Ta6AlBi (P4/mmm) by r²SCAN → V/N 19.6 Å^3/atom
Ta2FeOsAl2 (P2_1/m) by r²SCAN → V/N 14.8 Å^3/atom
BiScSnO6 (Pnc2) by r2SCAN+rVV10 → V/N 12.2 Å^3/atom
Cu6Te2Se (P-3m1) by r²SCAN → V/N 18.6 Å^3/atom
LaZr2Si (P4_2/n) by r²SCAN → V/N 23.8 Å^3/atom
KAl7Si2F30 (R-3m) by r²SCAN → V/N 14.9 Å^3/atom
BaLa2IrPdPt (Cmcm) by r2SCAN+rVV10 → V/N 25.9 Å^3/atom
Sc3TiTa4C8 (C2/m) by r²SCAN → V/N 11.4 Å^3/atom